Simulation summary

r2SCAN+U predicts that Fe$_{3}$W(PO$_{4}$)$_{6}$ (R3) has a ρ × λ (worst axis) of 568 ×10⁻¹⁶ Ω m² and a degree of spin polarization of the current of -100 %.
r2SCAN gives FeCo5Al4 (P4/mmm) a ρ × λ (worst axis) of 32.7 ×10⁻¹⁶ Ω m² and a degree of spin polarization of the current of 46 %.
r2SCAN gives Ca$_{3}$Ni$_{7}$C$_{2}$ (R$\bar{3}$m) a ρ × λ (worst axis) of 36.0 ×10⁻¹⁶ Ω m².
r2SCAN gives Y$_{2}$Hf$_{2}$Sn$_{2}$N (I4/mmm) a ρ × λ (worst axis) of 23.7 ×10⁻¹⁶ Ω m².